First-principles data

formula & space group & system & functional & valence band maximum below the vacuum level [eV] \\
\hline
Mg₂SSe₄Zn₃ & Cm, No. 8 & (010) slab, 8.1 Å film & HSEsol & 6.66 \\
yttrium(III) selenide & C2/c, No. 15 & (010) slab, 18.0 Å film & mBEEF & 5.84 \\